Crystal & Symmetry & System & Functional & Result \\
\hline
BaCaAg2As2 & P-3m1 & -2% biaxial strain in the (11-20) plane & r2SCAN & (112̄0) out-of-plane strain 1.169 % \\
InAl₆P₆As & R3m, No. 160 & - & HSE06 & calculated E_g 1.81 eV \\